Within r²SCAN, Rb2VBr5 [I4mm] (remark: doubtful: the average over energy may be far from the value at the Fermi level itself, and can even change the other way) is found to have a density of states within about 0.2 eV of the Fermi level of 0.697 states/eV per atom.